Simulation summary

According to the study of a defect (r2SCAN+rVV10, against HSE06's band edges), Sb_S in alacranite (As8S9) has an energy of formation of the defect with the Fermi energy at the gap centre, in the growth limit that favours it of 1.58 eV.

At the the study of a defect (r2SCAN, against HSE06's band edges) level, Al_Se in Bi2(SeO3)3 [P21/c] shows an energy of formation of the defect with the Fermi energy at the gap centre, in the growth limit that favours it of 1.93 eV.

At the the study of a defect (r2SCAN, against HSE06's band edges, with one trapped carrier's self-interaction removed) level, Ag_Cd in MgCdS2 [P-4m2] shows an energy of formation of the defect with the Fermi energy at the gap centre, in the growth limit that favours it of 0.60 eV.

According to the study of a defect (r2SCAN+rVV10, against HSE06's band edges), Cu_i in HoSeBr [Pmmn] has an energy of formation of the defect with the Fermi energy at the gap centre, in the growth limit that favours it of 0.84 eV and a midgap interstitial formation energy E_form relative to the elemental phase of 0.84 eV.

According to the study of a defect (r2SCAN, against HSE06's band edges), S vacancy in Cu2MgSnS4 [I-42m] has an energy of formation of the defect with the Fermi energy at the gap centre, in the growth limit that favours it of 1.26 eV.

According to the study of a defect (r2SCAN, against HSE06's band edges), Pd_In in InAlP2 [P-4m2] has an energy of formation of the defect with the Fermi energy at the gap centre, in the growth limit that favours it of 2.21 eV.

At the the study of a defect (r2SCAN+rVV10, against HSE06's band edges) level, Al_Ge in Ge4SeS3 [P-1] shows an energy of formation of the defect with the Fermi energy at the gap centre, in the growth limit that favours it of 1.72 eV.

According to the study of a defect (r2SCAN, against HSE06's band edges), Sn_Bi in Bi2O2S [Pnnm] has an energy of formation of the defect with the Fermi energy at the gap centre, in the growth limit that favours it of 0.86 eV.

According to the study of a defect (r2SCAN, against HSE06's band edges), F_i in BaGeO3 [P212121] has an energy of formation of the defect with the Fermi energy at the gap centre, in the growth limit that favours it of 1.17 eV and an interstitial incorporation energy of fluorine from its elemental phase, with the Fermi level at the centre of the band gap of -2.26 eV.

According to the study of a defect (r2SCAN, against HSE06's band edges), Ni_i in InGa3O6 [P-1] has an energy of formation of the defect with the Fermi energy at the gap centre, in the growth limit that favours it of 1.06 eV and a midgap interstitial formation energy E_form relative to the elemental phase of 1.06 eV.

At the the study of a defect (r2SCAN, against HSE06's band edges) level, Cr_Ge in CaIrO3-type MgGeO3 shows an energy of formation of the defect with the Fermi energy at the gap centre, in the growth limit that favours it of 0.22 eV.

At the the study of a defect (r2SCAN, against HSE06's band edges) level, interstitial H in Li3La2(BO3)3 [P21/c] shows an energy of formation of the defect with the Fermi energy at the gap centre, in the growth limit that favours it of 1.50 eV.

According to the study of a defect (r2SCAN, against HSE06's band edges), H_i in Zr6O11 [Pmm2] has an energy of formation of the defect with the Fermi energy at the gap centre, in the growth limit that favours it of -0.33 eV.

According to the study of a defect (r2SCAN, against HSE06's band edges), Ag_i in β-FeP4 has an energy of formation of the defect with the Fermi energy at the gap centre, in the growth limit that favours it of 4.38 eV and a midgap interstitial formation energy E_form relative to the elemental phase of 4.38 eV.

At the the study of a defect (r2SCAN+rVV10, against HSE06's band edges) level, H_i in Bi3SbTe6 [P21/m] shows an energy of formation of the defect with the Fermi energy at the gap centre, in the growth limit that favours it of 1.19 eV.

According to the study of a defect (r2SCAN, against HSE06's band edges), Na_i in MgZnS2 [P-4m2] has an energy of formation of the defect with the Fermi energy at the gap centre, in the growth limit that favours it of 0.98 eV and a midgap interstitial formation energy E_form relative to the elemental phase of -0.04 eV.

According to the study of a defect (r2SCAN+rVV10, against HSE06's band edges), N_i in CuHg2InSe4 [Cm] has an energy of formation of the defect with the Fermi energy at the gap centre, in the growth limit that favours it of 3.70 eV and a midgap interstitial formation energy E_form relative to the elemental phase of 2.67 eV.

At the the study of a defect (r2SCAN, against HSE06's band edges) level, Si_Se in MgBeSe2 [I-42d] shows an energy of formation of the defect with the Fermi energy at the gap centre, in the growth limit that favours it of 3.19 eV.

At the the study of a defect (r2SCAN, against HSE06's band edges) level, Na on Pb's site in Pb2ZrTiO6 [I4mm] shows an energy of formation of the defect with the Fermi energy at the gap centre, in the growth limit that favours it of -0.11 eV.

At the the study of a defect (r2SCAN, against HSE06's band edges, with one trapped carrier's self-interaction removed) level, Pt_In in SrIn2O4 [Pnma] shows an energy of formation of the defect with the Fermi energy at the gap centre, in the growth limit that favours it of -0.06 eV.

At the the study of a defect (r2SCAN, against HSE06's band edges) level, Mg_In in InAl3P4 [P-43m] shows an energy of formation of the defect with the Fermi energy at the gap centre, in the growth limit that favours it of 0.55 eV.

According to the study of a defect (r2SCAN+rVV10, against HSE06's band edges), Co_Al in GaAl3Sb4 [P-43m] has an energy of formation of the defect with the Fermi energy at the gap centre, in the growth limit that favours it of 1.76 eV.

At the the study of a defect (r2SCAN+rVV10, against HSE06's band edges, with one trapped carrier's self-interaction removed) level, Cs on Mg's site in MgHgTe2 [R3m] shows an energy of formation of the defect with the Fermi energy at the gap centre, in the growth limit that favours it of 2.06 eV and a defect formation energy at mid-gap on the lowest-energy site under the most favorable growth conditions of 2.06 eV.

According to the study of a defect (r2SCAN+rVV10, against HSE06's band edges), H_i in PbZrO4 [I41/a] has an energy of formation of the defect with the Fermi energy at the gap centre, in the growth limit that favours it of 0.46 eV.

According to the study of a defect (r2SCAN, against HSE06's band edges), C_i in α-NbO2 [I41/a] has an energy of formation of the defect with the Fermi energy at the gap centre, in the growth limit that favours it of 3.82 eV and a midgap interstitial formation energy E_form relative to the elemental phase of 3.82 eV.

According to the study of a defect (r2SCAN, against HSE06's band edges), Si_As in Be2SnGeAs4 [I-4] has an energy of formation of the defect with the Fermi energy at the gap centre, in the growth limit that favours it of 1.00 eV and a defect formation energy at mid-gap on the lowest-energy site under the most favorable growth conditions of 1.00 eV.

According to the study of a defect (r2SCAN+rVV10, against HSE06's band edges), P on Se's site in Ag2SiSe3 [Cmc21] has an energy of formation of the defect with the Fermi energy at the gap centre, in the growth limit that favours it of 0.06 eV.

At the the study of a defect (r2SCAN, against HSE06's band edges) level, interstitial H in Cs2LiNbO4 [Cmc21] shows an energy of formation of the defect with the Fermi energy at the gap centre, in the growth limit that favours it of 0.93 eV.

At the the study of a defect (r2SCAN, against HSE06's band edges) level, Fe_Ge in K2NiF4-type Ca2GeO4 shows an energy of formation of the defect with the Fermi energy at the gap centre, in the growth limit that favours it of -0.44 eV.

At the the study of a defect (r2SCAN+rVV10, against HSE06's band edges) level, K_i in 2H-InAs shows an energy of formation of the defect with the Fermi energy at the gap centre, in the growth limit that favours it of 0.97 eV and a midgap interstitial formation energy E_form relative to the elemental phase of -0.03 eV.

According to the study of a defect (r2SCAN, against HSE06's band edges), Al_Si in Zn2SnSiP4 [I-4] has an energy of formation of the defect with the Fermi energy at the gap centre, in the growth limit that favours it of -0.02 eV and a defect formation energy at mid-gap on the lowest-energy site under the most favorable growth conditions of -0.02 eV.

At the the study of a defect (r2SCAN+rVV10, against HSE06's band edges) level, Li_Rh in RhSe2Cl7 [P21/c] shows an energy of formation of the defect with the Fermi energy at the gap centre, in the growth limit that favours it of 1.09 eV.